Calculated properties

SrPtZn2 in No. 63
functional: r²SCAN
enthalpy of formation: -0.62 eV per atom

MgMnCu4Zn2 in P4/mmm
functional: r²SCAN
enthalpy of formation: -0.08 eV per atom

YVRh2Bi2 in No. 31
functional: r²SCAN
enthalpy of formation: -0.53 eV per atom

Cu4HfSe4 in No. 121
functional: r²SCAN
enthalpy of formation: -0.58 eV per atom

SrAu4Al4 in No. 87
functional: r²SCAN
enthalpy of formation: -0.61 eV per atom

PdPtAgSn in No. 216
functional: r²SCAN
enthalpy of formation: -0.33 eV per atom

Yb2Co(SO4)2(TeO3)2 in No. 2
functional: r2SCAN+U
enthalpy of formation: -2.02 eV per atom

LiWCl6 in No. 1
functional: r2SCAN+U+rVV10
enthalpy of formation: -1.24 eV per atom